1. dried amorphous SiO2, with strained, exposed Si and 1.4 free OH per nm², O atom (in CH3O3S; bonded to S; one of 2 alike) of reacted MeSO3H (split into CH3O3S (on Si) and H (on O)), coverage 0.69 per nm²: r²SCAN ΔSCF on r²SCAN+rVV10 geometries (remark: not checked against measurements; one small patch, and a learned potential made the glass; the surface is metastable, as it has a lower form; other products may be lower) core-level O 1s binding-energy shift (relative to O bonded to S in gaseous MeSO3H) -0.17 eV, initial-state part of the O 1s shift (relative to O bonded to S in gaseous MeSO3H) 0.70 eV, final-state (screening) part of the O 1s shift (relative to O bonded to S in gaseous MeSO3H) -0.87 eV
2. t-HfO$_{2}$ (112) slab in vacuum (P42/nmc, 8 cation layers), Miller indices referred to a 3.6 × 3.6 × 5.2 Å cell, under +1.5% biaxial strain, clean surfaces: one-shot HSE06 on r²SCAN+rVV10 orbitals and geometries (remark: this method missed its lab check; it may have no barrier to the lower form; only metastable; the k-mesh can miss a band edge) ionisation energy (from the bulk band edge, face with the higher vacuum level) 7.84 eV, ionisation energy (from the bulk band edge, face with the lower vacuum level) 7.04 eV
3. clean (100)-oriented TiN surface, reaction Ru(EtCp)2 → C14H17Ru* + H* (by C-H scission, on the surface's metal atoms; Ru(EtCp)2 = bis(ethylcyclopentadienyl)ruthenium) at a full inhibitor layer of 1,3-dimethylimidazol-2-ylidene (bound by IMe → C5H7N2* + ½ H2; 3.4 per nm²), lateral cell area: 1.78 nm²: r²SCAN+rVV10 (remark: not checked against measurements) transition-state energy (relative to the separated reactants) 1.26 eV, shift of the transition-state energy by the inhibitor (inhibited less uninhibited surface, each at its best site) 0.94 eV
4. gas-phase dissociative ionization e⁻ + GeMe3(dmae) → GeMe2(dmae) + CH3⁺ + 2 e⁻, dmae: 2-dimethylaminoethoxo: B2GP-PLYP-D3(BJ)//ωB97X-D3(BJ) (remark: not checked against measurements) thermochemical threshold energy at 0 K 13.05 eV
5. aqueous conversion of [Ni(SO3)(H2O)5] (octahedral, triplet, ligand bound by 1 O) to [Ni(SO3)(H2O)4] (octahedral, triplet, ligand bound by 2 O), balanced by liquid water; ligand, in any protonation state: sulfite: ωB97M-V/SMD//B3LYP-D4 with no outer waters (remark: not checked against measurements) standard Gibbs energy change at 25 °C 1.9 kJ/mol
6. F-loss channel forming Zr(OH)$_{2}$⁻ in DEA to gaseous ZrF(OH)$_{2}$: B2GP-PLYP-D3(BJ)//ωB97X-D3(BJ) (remark: not checked against measurements) thermochemical threshold energy at 0 K 6.39 eV
7. V_O defect in amorphous InGaZnO$_{4}$, sample-averaged, E$_{F}$ = CBM, ½O$_{2}$ reference: HSE06 (relaxed in HSE06) (remark: a learned potential made the glass; not checked against measurements) lowest formation energy plus long-range migration barrier (charge +2) 3.59 eV
8. parallel two-layer stack with GaS (AbbA sites) below and SnS$_{2}$ (CaB sites) above, stacking listed bottom to top, anions in uppercase, layers strained to a common in-plane lattice constant: optB86b-vdW (remark: not checked against measurements) electrostatic potential step (vacuum above minus below) -7.5 mV, interlayer shear mode of rigid layers 16.9 cm-1, interlayer breathing mode of rigid layers 30.8 cm-1
9. rutile TiO2, (101) film clamped to the lattice of RuO2, space group P21/c, the ideal rutile cell's axes: DFT (LDA) (remark: the same calculation in r2SCAN+rVV10 missed its lab check; r2SCAN+rVV10 missed a lab check of how strain shifts anatase's soft mode; undoped rutile TiO2 comes out much too soft) soft-mode frequency along a 128 cm-1, soft-mode frequency along b 161 cm-1, soft-mode frequency along c 128 cm-1, soft-mode share of the ionic permittivity along a 0.82, soft-mode share of the ionic permittivity along b 0.92, soft-mode share of the ionic permittivity along c 0.30
10. H-covered Si(100)-p(2×1) with all dimers doubly occupied (one H per dimer Si), surface Si atom (bonded to 3 Si, and to Si of the adsorbate; level with the adsorbate-free surface's top heavy atom) beside the adsorbed product of the step Si-H* + SiH2(NEt2)2 → Si-SiH2(NEt2)* + HNEt2, adsorption density 0.85 nm⁻²: r²SCAN ΔSCF on r²SCAN+rVV10 geometries (remark: its lab check passed, but had no case like this; the product may have lower forms) core-level Si 2p3/2 binding energy (from the vacuum level of the adsorbate-free surface, calibrated to one measured line) 103.75 eV, core-level Si 2p3/2 binding-energy shift (relative to the substrate's own line) -0.09 eV, initial-state part of the Si 2p3/2 shift (relative to the substrate's own line) -0.19 eV, final-state (screening) part of the Si 2p3/2 shift (relative to the substrate's own line) 0.10 eV
11. isolated Sn⁰–Xe⁰ atom pair, lowest state found, E$_{int}$/V$_{nn}$, with V$_{nn}$ the nuclear repulsion energy: scalar-relativistic r²SCAN (remark: not checked against measurements) screening function (0.8 Å apart) 0.0159, screening function (0.9 Å apart) 0.0115, screening function (1 Å apart) 0.00816, screening function (1.1 Å apart) 0.00587, screening function (1.2 Å apart) 0.00430, screening function (1.3 Å apart) 0.00320
12. molybdenum monocarbide (P$\bar{6}$m2, hexagonal), V_Mo–H complex, H coordinated by 1 C: DFT (r2SCAN) shortest H-C distance 1.15 Å, distance of H from the nearest ideal C site (an occupied one) 1.06 Å, distance of H from the nearest vacated Mo site 1.2 Å